HfPd2Pt (space group P4/mmm); rSCAN (remark: doubtful: it includes the strain energy of another functional's geometry); energy of mixing from HfPd3 and HfPt3 in the Pm-3m structure: -24.70 meV/atom